Computed values

When phenacite-type Ge$_{3}$N$_{4}$ is calculated with HSE06, the theoretical maximum gap around the Fermi energy is 3.741 eV and the theoretical electronic gap between occupied and empty levels is 3.741 eV.